Relaxed structures from a DFT study of Cu on Si's site at the Si core of the basal 90° Shockley partial in SiC (P63mc)

They can include metastable forms and reference structures, such as a clean host or a free molecule. Learned potentials proposed many of the starting structures, and made any amorphous part.

The defect in the dipole's cell (C448CuSi447, charge -1), relaxed in r2SCAN:
896
Lattice="19.5304 -20.1947 -1.4829 17.7455 20.1947 1.5496 0 0 12.3107" pbc="T T T"
C 7.01 -2.977 -0.083
Si 5.33 -2.253 -0.101
C 19.095 -17.971 -0.029
Si 20.892 -17.348 -0.031
C 20.978 -15.453 -0.007
C 15.684 -15.425 -0.005
Si 17.454 -14.804 -0.002
Si 22.77 -14.829 -0.002
C 17.497 -12.908 0.017
C 22.812 -12.924 0.023
Si 15.733 -12.276 0.019
Si 21.038 -12.288 0.022
Si 26.387 -12.318 0.046
C 10.428 -10.409 0.027
C 15.736 -10.394 0.036
C 21.051 -10.392 0.04
Si 13.962 -9.777 0.036
Si 19.271 -9.761 0.042
Si 24.618 -9.751 0.048
C 8.647 -7.946 0.007
Si 10.42 -7.354 0.039
C 31.813 -5.332 0.027
Si 6.933 -4.85 -0.032
Si 28.188 -4.592 0.041
C 33.73 -2.814 -0.001
C 28.185 -2.651 0.012
Si 31.951 -2.155 -0.011
C 26.398 -10.402 0.051
C 13.942 -7.897 0.053
C 19.252 -7.863 0.06
C 24.615 -7.836 0.061
C 29.973 -7.835 0.051
Si 15.698 -7.258 0.061
Si 21.024 -7.231 0.063
Si 26.4 -7.183 0.062
C 10.413 -5.504 0.063
C 15.647 -5.373 0.084
C 20.973 -5.339 0.082
C 26.386 -5.269 0.073
Si 12.14 -4.817 0.085
Si 17.396 -4.727 0.087
Si 22.744 -4.692 0.086
C 12.085 -2.932 0.132
C 17.282 -2.834 0.109
C 22.632 -2.798 0.11
Si 15.487 -2.219 0.121
Si 20.807 -2.188 0.108
Si 26.289 -2.086 0.109
C 15.262 -0.334 0.149
C 20.596 -0.304 0.125
Si 18.786 0.323 0.121
Si 10.321 -2.407 0.157
C 26.023 -0.197 0.231
Si 13.433 0.278 0.196
Si 24.129 0.389 0.155
C 9.898 -0.573 0.453
C 8.309 -0.557 1.101
C 4.434 -2.874 1.449
Si 7.889 -2.39 1.443
C 2.927 -0.318 1.416
C 29.695 -0.252 1.425
Si 4.754 0.292 1.368
C 4.934 2.183 1.432
Si 6.774 2.766 1.439
Si 18.236 -17.334 1.515
C 23.653 -15.473 1.533
C 18.325 -15.441 1.533
Si 14.828 -14.775 1.536
Si 20.104 -14.814 1.536
Si 7.766 -7.347 1.539
C 7.779 -5.491 1.522
C 31.015 -2.789 1.538
Si 2.708 -2.213 1.454
Si 34.661 -2.187 1.532
Si 29.238 -2.036 1.508
C 34.87 -0.293 1.497
Si 36.671 0.331 1.506
Si 31.398 0.367 1.469
C 31.578 2.269 1.519
Si 33.342 2.877 1.524
Si 28.164 3.05 1.545
C 6.818 4.674 1.495
Si 10.429 10.434 1.543
C 15.799 12.307 1.531
C 21.098 12.285 1.535
Si 17.582 12.932 1.529
Si 22.87 12.89 1.536
Si 12.241 12.968 1.528
C 17.641 14.824 1.508
C 22.907 14.766 1.513
Si 14.093 15.484 1.506
Si 19.431 15.453 1.503
C 19.55 17.35 1.472
Si 17.803 17.995 1.475
C 14.856 -12.889 1.556
C 20.149 -12.914 1.557
C 25.486 -12.948 1.577
Si 13.09 -12.268 1.557
Si 18.38 -12.284 1.559
Si 23.71 -12.297 1.568
C 13.088 -10.4 1.572
C 18.388 -10.393 1.577
C 23.724 -10.392 1.583
Si 11.313 -9.803 1.569
Si 16.613 -9.764 1.579
Si 21.942 -9.755 1.583
Si 27.291 -9.751 1.593
C 11.302 -7.94 1.579
C 16.589 -7.873 1.597
C 21.929 -7.851 1.599
C 27.296 -7.826 1.598
Si 13.055 -7.296 1.594
Si 18.354 -7.242 1.601
Si 23.71 -7.209 1.602
Si 29.082 -7.177 1.59
C 13.021 -5.421 1.62
C 18.299 -5.354 1.622
C 23.671 -5.31 1.619
C 29.098 -5.254 1.58
Si 9.542 -4.915 1.603
Si 14.755 -4.751 1.628
Si 20.059 -4.713 1.625
Si 30.93 -4.671 1.565
Si 25.456 -4.643 1.618
C 19.942 -2.82 1.644
C 25.373 -2.738 1.641
Si 18.134 -2.202 1.648
Si 23.515 -2.157 1.647
C 10.511 2.084 1.649
C 15.944 2.201 1.646
C 21.263 2.23 1.634
C 26.428 2.406 1.645
Si 12.306 2.768 1.646
Si 17.708 2.836 1.634
Si 23.002 2.877 1.635
C 12.238 4.67 1.603
C 17.618 4.725 1.607
C 22.927 4.763 1.604
C 28.167 4.906 1.572
Si 8.625 5.285 1.561
Si 14.022 5.329 1.601
Si 19.384 5.365 1.602
Si 24.671 5.435 1.594
Si 29.94 5.458 1.552
C 8.635 7.215 1.555
C 13.993 7.236 1.578
C 19.34 7.258 1.581
C 24.644 7.307 1.578
C 29.953 7.331 1.568
Si 12.204 7.861 1.569
Si 17.56 7.879 1.577
Si 22.871 7.897 1.578
Si 28.178 7.925 1.569
C 12.207 9.772 1.55
C 17.55 9.77 1.557
C 22.855 9.77 1.562
Si 15.775 10.406 1.551
Si 21.088 10.398 1.556
Si 26.397 10.385 1.567
C 9.557 -3.085 1.667
C 14.655 -2.858 1.658
Si 12.871 -2.26 1.68
C 17.932 -0.316 1.66
C 23.282 -0.275 1.677
Si 16.116 0.308 1.677
Si 21.456 0.341 1.656
C 12.581 -0.377 1.762
Si 10.707 0.185 1.892
Si 26.714 0.572 1.869
Si 7.49 0.207 2.749
Si 28.877 0.556 2.822
C 5.617 -0.359 2.878
Si 20.894 -17.347 3.048
Si 6.933 -4.85 3.046
C 7.01 -2.977 2.995
Si 5.33 -2.253 2.976
C 32.264 -0.266 3.013
Si 2.065 0.32 2.964
Si 34.038 0.346 3.043
C 7.683 2.104 2.969
C 2.235 2.212 2.986
Si 4.049 2.825 2.979
Si 5.926 5.33 3.035
C 14.974 14.837 3.048
C 20.287 14.809 3.046
Si 22.067 15.424 3.043
Si 16.774 15.466 3.043
C 16.892 17.362 3.019
C 19.099 -17.97 3.052
C 20.98 -15.452 3.071
C 15.687 -15.423 3.072
Si 17.457 -14.803 3.075
Si 22.771 -14.829 3.076
C 17.497 -12.907 3.095
C 22.812 -12.923 3.101
Si 15.734 -12.276 3.097
Si 21.039 -12.288 3.1
Si 26.387 -12.317 3.123
C 10.429 -10.406 3.106
C 15.736 -10.394 3.114
C 21.051 -10.392 3.118
C 26.398 -10.401 3.128
Si 13.963 -9.777 3.114
Si 19.272 -9.76 3.12
Si 24.619 -9.749 3.125
C 8.647 -7.946 3.084
C 13.942 -7.897 3.131
C 19.252 -7.863 3.137
C 24.616 -7.833 3.139
C 29.974 -7.834 3.13
Si 10.421 -7.354 3.117
Si 15.698 -7.258 3.139
Si 21.025 -7.23 3.141
Si 26.401 -7.178 3.139
C 10.413 -5.504 3.14
C 26.386 -5.259 3.149
C 31.815 -5.327 3.111
Si 28.185 -4.573 3.112
C 33.739 -2.817 3.08
C 28.175 -2.61 3.081
Si 31.969 -2.149 3.061
C 34.202 2.239 3.06
C 29.01 2.413 3.063
Si 9.544 2.691 3.139
Si 30.764 2.947 3.059
C 9.527 4.624 3.118
C 14.938 4.708 3.146
C 20.279 4.737 3.144
C 25.542 4.843 3.139
C 30.812 4.825 3.085
Si 11.32 5.294 3.132
Si 16.713 5.352 3.141
Si 22.035 5.383 3.139
Si 27.297 5.486 3.105
C 11.31 7.216 3.11
C 16.672 7.25 3.119
C 21.996 7.27 3.119
C 27.289 7.346 3.112
Si 9.53 7.862 3.094
Si 14.886 7.871 3.113
Si 20.221 7.884 3.116
Si 25.518 7.921 3.115
C 9.536 9.782 3.083
C 14.882 9.769 3.093
C 20.207 9.768 3.098
C 25.508 9.782 3.107
Si 13.104 10.413 3.087
Si 18.437 10.404 3.092
Si 23.736 10.39 3.099
C 13.126 12.322 3.071
C 18.456 12.299 3.071
C 23.737 12.264 3.08
Si 14.917 12.943 3.067
Si 20.232 12.92 3.069
C 15.647 -5.373 3.162
C 20.973 -5.338 3.159
Si 12.14 -4.817 3.163
Si 17.396 -4.727 3.165
Si 22.745 -4.69 3.162
C 12.085 -2.932 3.209
C 17.283 -2.834 3.186
C 22.634 -2.795 3.182
Si 10.321 -2.407 3.235
Si 15.487 -2.219 3.199
Si 20.808 -2.186 3.182
Si 26.246 -2.072 3.191
C 15.262 -0.334 3.225
C 20.602 -0.302 3.193
Si 18.788 0.323 3.193
Si 24.081 0.372 3.248
C 13.249 2.17 3.197
C 18.613 2.215 3.175
C 23.869 2.262 3.183
Si 15.024 2.817 3.18
Si 20.366 2.85 3.169
Si 25.572 2.979 3.17
C 25.867 -0.218 3.336
Si 13.433 0.278 3.273
C 9.898 -0.573 3.531
C 8.309 -0.557 4.179
C 29.63 -0.185 4.418
Si 4.753 0.292 4.446
C 4.434 -2.874 4.528
Si 7.889 -2.39 4.52
Si 2.708 -2.213 4.532
C 2.925 -0.318 4.495
Si 31.415 0.383 4.524
C 4.934 2.183 4.51
Si 6.774 2.766 4.517
C 18.001 19.891 4.528
Si 18.236 -17.335 4.594
C 23.653 -15.473 4.611
C 18.324 -15.441 4.612
Si 14.828 -14.777 4.614
Si 20.104 -14.814 4.614
C 14.855 -12.892 4.633
C 20.148 -12.914 4.635
Si 13.089 -12.27 4.635
Si 18.38 -12.284 4.637
Si 23.71 -12.297 4.645
C 13.088 -10.401 4.649
Si 11.314 -9.802 4.647
Si 7.766 -7.347 4.617
C 7.779 -5.491 4.6
Si 30.924 -4.66 4.642
C 30.999 -2.761 4.614
Si 34.666 -2.186 4.611
Si 29.211 -2.04 4.579
C 34.886 -0.293 4.586
Si 36.679 0.332 4.59
C 31.585 2.277 4.593
Si 33.354 2.88 4.601
Si 28.168 3.027 4.609
C 6.818 4.674 4.572
C 28.174 4.879 4.629
Si 8.625 5.285 4.639
Si 29.945 5.454 4.625
C 8.635 7.215 4.633
C 29.952 7.327 4.643
Si 12.204 7.861 4.647
Si 28.178 7.929 4.648
C 12.207 9.772 4.629
C 17.55 9.77 4.634
C 22.854 9.771 4.64
Si 10.429 10.434 4.621
Si 15.776 10.406 4.629
Si 21.087 10.399 4.634
Si 26.397 10.385 4.645
C 15.799 12.307 4.609
C 21.098 12.286 4.613
Si 17.582 12.932 4.606
Si 22.869 12.89 4.614
Si 12.242 12.97 4.608
C 17.642 14.824 4.586
C 22.907 14.767 4.59
Si 14.097 15.483 4.585
Si 19.431 15.453 4.58
C 19.551 17.35 4.55
Si 17.805 17.995 4.553
C 25.486 -12.948 4.655
C 18.388 -10.394 4.655
C 23.724 -10.392 4.66
Si 16.613 -9.764 4.657
Si 21.941 -9.755 4.661
Si 27.291 -9.749 4.67
C 11.303 -7.939 4.657
C 16.59 -7.873 4.675
C 21.929 -7.851 4.677
C 27.296 -7.823 4.675
Si 13.055 -7.295 4.672
Si 18.354 -7.242 4.679
Si 23.708 -7.209 4.68
Si 29.081 -7.172 4.666
C 13.021 -5.421 4.697
C 18.299 -5.353 4.699
C 23.668 -5.311 4.696
C 29.094 -5.242 4.654
Si 9.542 -4.915 4.681
Si 14.755 -4.751 4.705
Si 20.059 -4.712 4.702
Si 25.451 -4.644 4.697
C 9.557 -3.085 4.745
C 14.656 -2.858 4.736
C 19.943 -2.818 4.72
C 25.357 -2.746 4.726
Si 18.135 -2.201 4.725
Si 23.499 -2.154 4.728
C 17.934 -0.315 4.736
Si 21.434 0.34 4.742
C 10.512 2.084 4.726
C 15.944 2.201 4.723
C 21.251 2.23 4.714
C 26.429 2.396 4.709
Si 12.307 2.768 4.724
Si 17.708 2.836 4.711
Si 22.99 2.878 4.712
C 12.238 4.67 4.681
C 17.618 4.725 4.684
C 22.92 4.764 4.683
Si 14.023 5.329 4.679
Si 19.383 5.364 4.679
Si 24.662 5.439 4.671
C 13.993 7.236 4.655
C 19.34 7.258 4.658
C 24.64 7.31 4.656
Si 17.56 7.879 4.654
Si 22.868 7.898 4.656
Si 12.871 -2.26 4.758
C 12.582 -0.377 4.84
C 23.23 -0.276 4.769
Si 16.117 0.309 4.753
Si 26.635 0.547 4.928
Si 10.708 0.185 4.97
Si 7.49 0.207 5.827
Si 28.833 0.553 5.896
C 5.617 -0.359 5.956
Si 2.064 0.32 6.045
C 7.684 2.104 6.046
C 19.091 -17.971 6.132
Si 20.89 -17.348 6.128
C 20.978 -15.453 6.149
C 15.683 -15.425 6.15
Si 6.933 -4.85 6.124
C 7.01 -2.977 6.072
Si 5.33 -2.253 6.054
Si 31.961 -2.15 6.143
C 32.239 -0.264 6.082
Si 34.029 0.347 6.117
C 2.234 2.212 6.066
C 34.2 2.239 6.14
C 29.002 2.403 6.133
Si 4.049 2.825 6.058
Si 30.761 2.943 6.136
Si 5.926 5.33 6.113
C 13.127 12.322 6.15
C 18.456 12.3 6.149
Si 14.918 12.943 6.146
Si 20.232 12.92 6.147
C 14.975 14.837 6.127
C 20.287 14.809 6.125
Si 22.067 15.424 6.121
Si 16.775 15.465 6.122
C 16.894 17.361 6.099
Si 17.454 -14.804 6.154
Si 22.77 -14.829 6.154
C 17.496 -12.908 6.172
C 22.811 -12.924 6.179
Si 15.732 -12.277 6.175
Si 21.038 -12.288 6.178
Si 26.387 -12.317 6.201
C 10.429 -10.409 6.182
C 15.735 -10.395 6.192
C 21.051 -10.392 6.196
C 26.398 -10.4 6.205
Si 13.962 -9.778 6.192
Si 19.271 -9.761 6.197
Si 24.618 -9.749 6.203
C 8.648 -7.947 6.162
C 13.942 -7.897 6.208
C 19.251 -7.863 6.215
C 24.615 -7.833 6.216
C 29.973 -7.832 6.205
Si 10.421 -7.354 6.195
Si 15.698 -7.258 6.216
Si 21.024 -7.23 6.219
Si 26.4 -7.179 6.217
C 10.413 -5.504 6.218
C 15.648 -5.373 6.239
C 20.971 -5.338 6.237
C 26.384 -5.26 6.228
C 31.812 -5.321 6.185
Si 12.14 -4.817 6.24
Si 17.397 -4.726 6.242
Si 22.742 -4.692 6.241
Si 28.181 -4.576 6.188
C 33.732 -2.814 6.155
C 28.168 -2.606 6.154
Si 9.544 2.691 6.217
Si 20.361 2.851 6.249
Si 25.568 2.979 6.239
C 9.527 4.624 6.196
C 14.938 4.708 6.224
C 20.277 4.738 6.223
C 25.542 4.842 6.209
C 30.808 4.82 6.16
Si 11.321 5.294 6.21
Si 16.713 5.352 6.219
Si 22.032 5.384 6.218
Si 27.3 5.472 6.175
C 11.31 7.216 6.188
C 16.673 7.25 6.196
C 21.995 7.271 6.198
C 27.292 7.335 6.183
Si 9.529 7.862 6.172
Si 14.886 7.871 6.191
Si 20.22 7.884 6.194
Si 25.519 7.918 6.191
C 9.536 9.783 6.16
C 14.883 9.769 6.171
C 20.206 9.769 6.176
C 25.51 9.78 6.185
Si 13.105 10.413 6.165
Si 18.437 10.404 6.17
Si 23.737 10.39 6.176
C 23.738 12.263 6.158
C 12.086 -2.932 6.287
C 17.284 -2.833 6.264
C 22.627 -2.798 6.264
Si 10.322 -2.407 6.312
Si 15.488 -2.218 6.276
Si 20.803 -2.186 6.263
Si 26.23 -2.076 6.268
C 15.264 -0.333 6.303
C 20.587 -0.302 6.279
Si 18.781 0.323 6.275
Si 24.051 0.371 6.323
C 13.249 2.17 6.275
C 18.609 2.215 6.254
C 23.865 2.263 6.255
Si 15.025 2.816 6.258
C 25.832 -0.222 6.413
Si 13.434 0.278 6.351
C 9.899 -0.573 6.608
C 8.31 -0.557 7.257
C 29.615 -0.204 7.448
Si 4.754 0.292 7.524
C 4.434 -2.874 7.605
Si 7.89 -2.39 7.598
Si 2.709 -2.213 7.61
C 2.927 -0.318 7.573
Si 31.393 0.38 7.601
C 4.934 2.183 7.588
Si 6.774 2.766 7.595
C 19.55 17.35 7.629
Si 17.804 17.996 7.633
C 17.999 19.892 7.614
Si 18.225 -17.337 7.674
C 23.653 -15.473 7.689
C 18.319 -15.444 7.69
Si 14.822 -14.781 7.693
Si 20.101 -14.815 7.692
C 14.853 -12.894 7.71
C 20.147 -12.915 7.713
C 25.486 -12.949 7.732
Si 13.088 -12.272 7.713
Si 18.378 -12.285 7.715
Si 23.709 -12.298 7.723
C 13.087 -10.402 7.726
C 18.387 -10.395 7.732
C 23.723 -10.393 7.737
Si 11.313 -9.804 7.724
Si 16.612 -9.765 7.734
Si 21.941 -9.756 7.738
Si 27.29 -9.751 7.748
C 11.303 -7.941 7.734
Si 7.766 -7.348 7.694
Si 13.055 -7.296 7.749
Si 29.08 -7.176 7.742
C 7.779 -5.491 7.678
C 29.091 -5.248 7.728
Si 30.92 -4.663 7.722
C 30.992 -2.766 7.693
Si 34.655 -2.185 7.692
Si 29.201 -2.055 7.66
C 34.856 -0.29 7.671
Si 36.665 0.332 7.671
C 31.576 2.273 7.669
Si 33.346 2.878 7.68
Si 28.161 3.025 7.69
C 6.818 4.674 7.65
C 28.174 4.876 7.702
Si 8.625 5.285 7.716
Si 24.664 5.439 7.747
Si 29.944 5.451 7.704
C 8.635 7.215 7.71
C 13.993 7.236 7.733
C 19.34 7.258 7.737
C 24.64 7.309 7.732
C 29.952 7.324 7.72
Si 12.204 7.861 7.724
Si 17.56 7.879 7.732
Si 22.869 7.898 7.733
Si 28.178 7.926 7.722
C 12.206 9.773 7.706
C 17.55 9.77 7.712
C 22.855 9.771 7.718
Si 10.429 10.435 7.698
Si 15.776 10.407 7.707
Si 21.088 10.399 7.711
Si 26.397 10.384 7.723
C 15.799 12.308 7.688
C 21.098 12.286 7.69
Si 17.582 12.932 7.685
Si 22.87 12.89 7.691
Si 12.241 12.973 7.684
C 17.642 14.824 7.665
C 22.907 14.766 7.668
Si 14.095 15.485 7.662
Si 19.431 15.453 7.659
C 16.589 -7.874 7.752
C 21.928 -7.852 7.754
C 27.295 -7.825 7.753
Si 18.354 -7.242 7.757
Si 23.707 -7.211 7.758
C 13.021 -5.421 7.775
C 18.299 -5.354 7.777
C 23.666 -5.312 7.774
Si 9.542 -4.915 7.758
Si 14.755 -4.751 7.783
Si 20.059 -4.713 7.781
Si 25.448 -4.648 7.777
C 9.558 -3.085 7.822
C 14.656 -2.858 7.814
C 19.942 -2.819 7.802
C 25.351 -2.748 7.805
Si 12.871 -2.26 7.835
Si 18.134 -2.201 7.805
Si 23.495 -2.156 7.808
C 17.931 -0.315 7.819
Si 16.116 0.309 7.834
Si 21.429 0.34 7.824
C 10.512 2.084 7.804
C 15.943 2.201 7.802
C 21.252 2.23 7.792
C 26.419 2.404 7.775
Si 12.307 2.768 7.801
Si 17.707 2.836 7.791
Si 22.99 2.88 7.788
C 12.238 4.67 7.758
C 17.618 4.725 7.763
C 22.921 4.765 7.76
Si 14.023 5.329 7.757
Si 19.383 5.365 7.759
C 12.582 -0.377 7.917
C 23.226 -0.277 7.855
Si 10.708 0.185 8.047
Si 26.62 0.553 7.971
Si 7.49 0.207 8.904
Si 28.808 0.535 8.932
C 5.618 -0.359 9.034
C 7.01 -2.977 9.15
Si 5.331 -2.253 9.132
Si 2.064 0.32 9.12
C 7.684 2.104 9.124
C 2.234 2.212 9.143
Si 4.049 2.824 9.135
C 19.092 -17.972 9.207
Si 20.89 -17.348 9.203
C 20.977 -15.453 9.226
C 15.675 -15.429 9.229
Si 17.449 -14.807 9.232
Si 22.77 -14.83 9.231
C 8.648 -7.947 9.24
Si 6.933 -4.85 9.202
C 33.72 -2.809 9.234
C 28.151 -2.642 9.223
Si 31.939 -2.149 9.231
C 32.172 -0.259 9.184
Si 33.992 0.348 9.208
C 34.182 2.238 9.223
C 28.992 2.386 9.204
Si 30.745 2.937 9.216
C 30.804 4.816 9.237
Si 5.926 5.33 9.19
Si 9.53 7.862 9.249
C 9.536 9.783 9.237
C 14.882 9.769 9.249
Si 13.104 10.414 9.242
Si 18.437 10.404 9.248
C 13.126 12.324 9.226
C 18.456 12.299 9.227
C 23.738 12.263 9.235
Si 14.917 12.945 9.223
Si 20.232 12.92 9.225
C 14.972 14.84 9.205
C 20.287 14.809 9.202
Si 22.067 15.424 9.198
Si 16.773 15.467 9.2
C 16.887 17.364 9.177
C 17.494 -12.91 9.25
C 22.811 -12.924 9.256
Si 15.731 -12.278 9.253
Si 21.037 -12.289 9.255
Si 26.387 -12.318 9.278
C 10.428 -10.41 9.259
C 15.735 -10.395 9.269
C 21.051 -10.393 9.273
C 26.397 -10.402 9.283
Si 13.962 -9.778 9.269
Si 19.271 -9.761 9.275
Si 24.617 -9.751 9.281
C 13.942 -7.897 9.286
C 19.251 -7.863 9.293
C 24.613 -7.837 9.294
C 29.972 -7.834 9.282
Si 10.421 -7.354 9.272
Si 15.698 -7.258 9.294
Si 21.024 -7.231 9.297
Si 26.397 -7.185 9.295
C 10.413 -5.505 9.296
C 15.647 -5.373 9.317
C 20.972 -5.338 9.315
C 26.379 -5.27 9.305
C 31.809 -5.323 9.263
Si 12.14 -4.817 9.318
Si 17.396 -4.727 9.32
Si 22.743 -4.692 9.321
Si 28.174 -4.591 9.263
C 17.283 -2.834 9.342
C 22.631 -2.797 9.347
Si 20.805 -2.186 9.344
Si 26.238 -2.085 9.342
C 18.612 2.215 9.334
C 23.868 2.266 9.33
Si 9.544 2.691 9.294
Si 15.024 2.817 9.336
Si 20.365 2.851 9.328
Si 25.57 2.987 9.309
C 9.527 4.624 9.274
C 14.938 4.708 9.302
C 20.279 4.738 9.302
C 25.543 4.846 9.284
Si 11.321 5.294 9.287
Si 16.713 5.352 9.297
Si 22.035 5.384 9.296
Si 27.302 5.474 9.252
C 11.31 7.216 9.265
C 16.672 7.25 9.274
C 21.996 7.27 9.276
C 27.292 7.337 9.257
Si 14.885 7.871 9.269
Si 20.221 7.884 9.272
Si 25.52 7.918 9.268
C 20.207 9.769 9.253
C 25.509 9.78 9.262
Si 23.737 10.389 9.254
C 12.086 -2.932 9.364
Si 10.322 -2.407 9.39
Si 15.487 -2.219 9.354
C 15.262 -0.333 9.382
C 20.593 -0.302 9.364
Si 13.433 0.278 9.429
Si 18.783 0.323 9.357
Si 24.063 0.377 9.399
C 13.249 2.17 9.353
C 25.858 -0.216 9.482
C 9.899 -0.573 9.686
C 8.31 -0.557 10.334
C 29.466 -0.273 10.469
C 2.927 -0.318 10.649
Si 4.754 0.292 10.601
Si 18.227 -17.337 10.747
C 4.434 -2.874 10.683
Si 7.89 -2.39 10.676
Si 2.708 -2.213 10.687
Si 29.169 -2.074 10.737
C 34.864 -0.293 10.736
Si 36.667 0.331 10.742
Si 31.288 0.391 10.719
C 4.934 2.183 10.665
Si 6.774 2.766 10.672
C 6.818 4.674 10.728
C 17.642 14.825 10.741
C 22.907 14.766 10.746
Si 14.09 15.487 10.74
Si 19.431 15.453 10.736
C 19.55 17.35 10.706
Si 17.803 17.996 10.709
C 17.999 19.891 10.687
C 23.653 -15.473 10.766
C 18.32 -15.444 10.766
Si 14.82 -14.779 10.773
Si 20.101 -14.815 10.769
C 14.855 -12.891 10.789
C 20.147 -12.915 10.79
C 25.486 -12.949 10.81
Si 13.089 -12.271 10.79
Si 18.378 -12.285 10.792
Si 23.709 -12.298 10.801
C 13.087 -10.401 10.804
C 18.387 -10.394 10.81
C 23.724 -10.393 10.816
Si 11.313 -9.804 10.802
Si 16.612 -9.765 10.811
Si 21.941 -9.756 10.816
Si 27.29 -9.752 10.825
C 11.302 -7.941 10.812
C 16.589 -7.874 10.83
C 21.929 -7.852 10.832
C 27.295 -7.828 10.83
Si 7.766 -7.348 10.772
Si 13.055 -7.296 10.827
Si 18.353 -7.243 10.835
Si 23.709 -7.211 10.836
Si 29.079 -7.178 10.82
C 7.779 -5.491 10.755
C 29.09 -5.254 10.806
Si 9.542 -4.916 10.836
Si 30.918 -4.665 10.801
C 30.983 -2.769 10.776
Si 34.657 -2.186 10.767
C 31.54 2.274 10.761
C 26.423 2.408 10.841
Si 33.322 2.872 10.765
Si 28.174 3.004 10.795
C 12.238 4.67 10.836
C 17.618 4.725 10.841
C 22.926 4.765 10.839
C 28.172 4.876 10.771
Si 8.625 5.285 10.794
Si 14.022 5.329 10.834
Si 19.384 5.365 10.836
Si 24.67 5.436 10.827
Si 29.939 5.447 10.785
C 8.635 7.215 10.788
C 13.992 7.236 10.811
C 19.34 7.258 10.814
C 24.643 7.307 10.811
C 29.952 7.324 10.798
Si 12.204 7.861 10.802
Si 17.56 7.879 10.81
Si 22.871 7.897 10.811
Si 28.179 7.924 10.799
C 12.206 9.772 10.783
C 17.55 9.77 10.79
C 22.856 9.77 10.796
Si 10.429 10.434 10.775
Si 15.776 10.406 10.784
Si 21.088 10.398 10.789
Si 26.397 10.383 10.8
C 15.799 12.308 10.764
C 21.098 12.285 10.768
Si 17.582 12.932 10.762
Si 22.87 12.889 10.769
Si 12.24 12.972 10.762
C 13.021 -5.422 10.853
C 18.298 -5.354 10.855
C 23.669 -5.311 10.853
Si 14.755 -4.751 10.861
Si 20.059 -4.713 10.858
Si 25.454 -4.648 10.856
C 9.558 -3.085 10.9
C 14.655 -2.858 10.891
C 19.942 -2.82 10.879
C 25.369 -2.744 10.888
Si 12.871 -2.26 10.913
Si 18.134 -2.202 10.883
Si 23.509 -2.157 10.889
C 17.931 -0.316 10.896
C 23.258 -0.275 10.937
Si 16.116 0.308 10.911
Si 21.446 0.34 10.905
C 10.512 2.084 10.882
C 15.944 2.201 10.88
C 21.261 2.23 10.871
Si 12.306 2.768 10.879
Si 17.708 2.836 10.868
Si 23 2.881 10.867
C 12.581 -0.377 10.995
Si 26.685 0.586 10.981
Si 10.708 0.185 11.125
Si 7.49 0.207 11.982
C 5.618 -0.359 12.111
Cu 28.755 0.527 12.109
C 32.205 -0.269 12.228
Si 2.064 0.32 12.196
C 7.684 2.104 12.202
C 2.234 2.212 12.219
Si 4.049 2.824 12.212
Si 34.003 0.344 12.266
C 34.189 2.236 12.293
C 28.95 2.487 12.335
Si 30.709 2.935 12.316
C 30.805 4.825 12.322
Si 5.926 5.33 12.268
Si 27.311 5.47 12.331
C 11.31 7.216 12.343
C 27.295 7.336 12.337
Si 9.53 7.862 12.327
Si 14.885 7.871 12.346
Si 20.222 7.884 12.35
Si 25.522 7.917 12.347
C 9.536 9.782 12.315
C 14.882 9.769 12.326
C 20.207 9.768 12.331
C 25.51 9.779 12.34
Si 13.104 10.413 12.319
Si 18.438 10.404 12.325
Si 23.738 10.389 12.332
C 13.126 12.321 12.302
C 18.456 12.299 12.304
C 23.738 12.263 12.313
Si 14.917 12.944 12.3
Si 20.232 12.92 12.302
C 14.972 14.839 12.28
C 20.287 14.809 12.28
Si 22.067 15.424 12.276
Si 16.772 15.466 12.276
C 16.888 17.363 12.252
C 13.249 2.17 12.431
C 18.615 2.215 12.41
C 23.886 2.267 12.409
Si 9.544 2.691 12.372
Si 15.024 2.817 12.414
Si 20.368 2.851 12.404
Si 25.592 2.976 12.404
C 9.527 4.624 12.351
C 14.938 4.708 12.379
C 20.28 4.738 12.379
C 25.552 4.838 12.366
Si 11.321 5.294 12.365
Si 16.713 5.352 12.375
Si 22.036 5.383 12.374
C 16.672 7.25 12.352
C 21.997 7.27 12.353
C 18 19.891 13.76
